Calculated properties

When LiAgF2 (C2/m) is calculated with r²SCAN with spin–orbit coupling, the valence-band spin splitting Δv is 0.00 meV, the linear-in-k valence-band spin-splitting parameter is 0.00 eV Å, the spin splitting of the conduction band is 0.00 meV and the linear spin-splitting coefficient of the conduction band is 0.00 eV Å. When C6H2O2N2Cl2 (P-1) is calculated with r²SCAN with spin–orbit coupling, the valence-band spin splitting Δv is 0.00 meV, the linear-in-k valence-band spin-splitting parameter is 0.00 eV Å, the spin splitting of the conduction band is 0.00 meV and the linear spin-splitting coefficient of the conduction band is 0.00 eV Å. When C9H6CrO3 (P21/m) is calculated with r²SCAN with spin–orbit coupling, the valence-band spin splitting Δv is 0.00 meV, the linear-in-k valence-band spin-splitting parameter is 0.00 eV Å, the spin splitting of the conduction band is 0.00 meV and the linear spin-splitting coefficient of the conduction band is 0.00 eV Å. We ran r²SCAN with spin–orbit coupling on Zr6Nb2O17 (C2) and found that its valence-band spin splitting Δv is 0.00 meV and its spin splitting of the conduction band is 13 meV. We ran r²SCAN with spin–orbit coupling on Ba2LaInTe4 (P2/m) and found that its valence-band spin splitting Δv is 0.00 meV, its linear-in-k valence-band spin-splitting parameter is 0.00 eV Å, its spin splitting of the conduction band is 0.00 meV and its linear spin-splitting coefficient of the conduction band is 0.00 eV Å. When IrSbBr6 (C2) is calculated with r²SCAN with spin–orbit coupling, the valence-band spin splitting Δv is 320 meV, the spin splitting of the conduction band is 23 meV and the linear spin-splitting coefficient of the conduction band is 0.13 eV Å. We ran r²SCAN with spin–orbit coupling on KPH2S4 (I222) and found that its valence-band spin splitting Δv is 0.00 meV and its spin splitting of the conduction band is 0.00 meV. When Li2O2 (R3m) is calculated with r²SCAN with spin–orbit coupling, the valence-band spin splitting Δv is 0.00 meV and the spin splitting of the conduction band is 0.00 meV. When CaCeNb2O8 (I-4) is calculated with r²SCAN with spin–orbit coupling, the valence-band spin splitting Δv is 23 meV and the spin splitting of the conduction band is 45 meV. When Na2AcTcN4 (Pmn21) is calculated with r²SCAN with spin–orbit coupling, the valence-band spin splitting Δv is 4 meV, the linear-in-k valence-band spin-splitting parameter is 0.09 eV Å and the spin splitting of the conduction band is 37 meV. When BiCdS2Br (C2/m) is calculated with r²SCAN with spin–orbit coupling, the valence-band spin splitting Δv is 0.00 meV, the linear-in-k valence-band spin-splitting parameter is 0.00 eV Å, the spin splitting of the conduction band is 0.00 meV and the linear spin-splitting coefficient of the conduction band is 0.00 eV Å. We ran r²SCAN with spin–orbit coupling on Cs3KW2S8 (P-3m1) and found that its valence-band spin splitting Δv is 0.00 meV, its linear-in-k valence-band spin-splitting parameter is 0.00 eV Å, its spin splitting of the conduction band is 0.00 meV and its linear spin-splitting coefficient of the conduction band is 0.00 eV Å. When CaAg4Cl6 (Cm) is calculated with r²SCAN with spin–orbit coupling, the valence-band spin splitting Δv is 36 meV, the linear-in-k valence-band spin-splitting parameter is 0.13 eV Å and the spin splitting of the conduction band is 0.00 meV. When HfSnO4 (I41md) is calculated with r²SCAN with spin–orbit coupling, the valence-band spin splitting Δv is 0.00 meV and the spin splitting of the conduction band is 0.00 meV. When KSrI2Br (Cmcm) is calculated with r²SCAN with spin–orbit coupling, the valence-band spin splitting Δv is 0.00 meV, the linear-in-k valence-band spin-splitting parameter is 0.00 eV Å, the spin splitting of the conduction band is 0.00 meV and the linear spin-splitting coefficient of the conduction band is 0.00 eV Å. We ran r²SCAN with spin–orbit coupling on LaAlMoO6 (P312) and found that its valence-band spin splitting Δv is 17 meV, its linear-in-k valence-band spin-splitting parameter is 0.19 eV Å and its spin splitting of the conduction band is 0.00 meV. We ran r²SCAN with spin–orbit coupling on BeICl (C2/m) and found that its valence-band spin splitting Δv is 0.00 meV, its linear-in-k valence-band spin-splitting parameter is 0.00 eV Å, its spin splitting of the conduction band is 0.00 meV and its linear spin-splitting coefficient of the conduction band is 0.00 eV Å. When CaTiO3 (Cmcm) is calculated with r²SCAN with spin–orbit coupling, the valence-band spin splitting Δv is 0.00 meV, the linear-in-k valence-band spin-splitting parameter is 0.00 eV Å, the spin splitting of the conduction band is 0.00 meV and the linear spin-splitting coefficient of the conduction band is 0.00 eV Å. We ran r²SCAN with spin–orbit coupling on Na4ZnU3N8 (R-3m) and found that its valence-band spin splitting Δv is 0.00 meV, its linear-in-k valence-band spin-splitting parameter is 0.00 eV Å, its spin splitting of the conduction band is 0.00 meV and its linear spin-splitting coefficient of the conduction band is 0.00 eV Å. When BiGa2O2(AsO4) (C2/c) is calculated with r²SCAN with spin–orbit coupling, the valence-band spin splitting Δv is 0.00 meV, the linear-in-k valence-band spin-splitting parameter is 0.00 eV Å, the spin splitting of the conduction band is 0.00 meV and the linear spin-splitting coefficient of the conduction band is 0.00 eV Å. When C5H12AlN (P21/c) is calculated with r²SCAN with spin–orbit coupling, the valence-band spin splitting Δv is 0.00 meV, the linear-in-k valence-band spin-splitting parameter is 0.00 eV Å, the spin splitting of the conduction band is 0.00 meV and the linear spin-splitting coefficient of the conduction band is 0.00 eV Å. When SnF2 (P42/mnm) is calculated with r²SCAN with spin–orbit coupling, the valence-band spin splitting Δv is 0.00 meV, the linear-in-k valence-band spin-splitting parameter is 0.00 eV Å, the spin splitting of the conduction band is 0.00 meV and the linear spin-splitting coefficient of the conduction band is 0.00 eV Å. We ran r²SCAN with spin–orbit coupling on CdO (I4/mcm) and found that its valence-band spin splitting Δv is 0.00 meV, its linear-in-k valence-band spin-splitting parameter is 0.00 eV Å, its spin splitting of the conduction band is 0.00 meV and its linear spin-splitting coefficient of the conduction band is 0.00 eV Å. When CaLaCuS3 (Pnma) is calculated with r²SCAN with spin–orbit coupling, the valence-band spin splitting Δv is 0.00 meV, the linear-in-k valence-band spin-splitting parameter is 0.00 eV Å, the spin splitting of the conduction band is 0.00 meV and the linear spin-splitting coefficient of the conduction band is 0.00 eV Å. When BiO(NO3) (Aem2) is calculated with r²SCAN with spin–orbit coupling, the valence-band spin splitting Δv is 0.00 meV and the spin splitting of the conduction band is 54 meV. When BaHfCl6 (C2/c) is calculated with r²SCAN with spin–orbit coupling, the valence-band spin splitting Δv is 0.00 meV, the linear-in-k valence-band spin-splitting parameter is 0.00 eV Å, the spin splitting of the conduction band is 0.00 meV and the linear spin-splitting coefficient of the conduction band is 0.00 eV Å. We ran r²SCAN with spin–orbit coupling on Cs4GeTe6 (P21/c) and found that its valence-band spin splitting Δv is 0.00 meV, its linear-in-k valence-band spin-splitting parameter is 0.00 eV Å, its spin splitting of the conduction band is 0.00 meV and its linear spin-splitting coefficient of the conduction band is 0.00 eV Å. We ran r²SCAN with spin–orbit coupling on Cs3Hg2CdCl9 (P-3m1) and found that its valence-band spin splitting Δv is 0.00 meV, its linear-in-k valence-band spin-splitting parameter is 0.00 eV Å, its spin splitting of the conduction band is 0.00 meV and its linear spin-splitting coefficient of the conduction band is 0.00 eV Å. When rhombohedral AgBiSe2 is calculated with r²SCAN with spin–orbit coupling, the valence-band spin splitting Δv is 0.00 meV, the linear-in-k valence-band spin-splitting parameter is 0.00 eV Å, the spin splitting of the conduction band is 0.00 meV and the linear spin-splitting coefficient of the conduction band is 0.00 eV Å. When Sr2YAg5S6 (C2/m) is calculated with r²SCAN with spin–orbit coupling, the valence-band spin splitting Δv is 0.00 meV, the linear-in-k valence-band spin-splitting parameter is 0.00 eV Å, the spin splitting of the conduction band is 0.00 meV and the linear spin-splitting coefficient of the conduction band is 0.00 eV Å. When NaLiTlCl3 (P21/m) is calculated with r²SCAN with spin–orbit coupling, the valence-band spin splitting Δv is 0.00 meV, the linear-in-k valence-band spin-splitting parameter is 0.00 eV Å, the spin splitting of the conduction band is 0.00 meV and the linear spin-splitting coefficient of the conduction band is 0.00 eV Å. When La2ZrS5 (Pnma) is calculated with r²SCAN with spin–orbit coupling, the valence-band spin splitting Δv is 0.00 meV, the linear-in-k valence-band spin-splitting parameter is 0.00 eV Å, the spin splitting of the conduction band is 0.00 meV and the linear spin-splitting coefficient of the conduction band is 0.00 eV Å.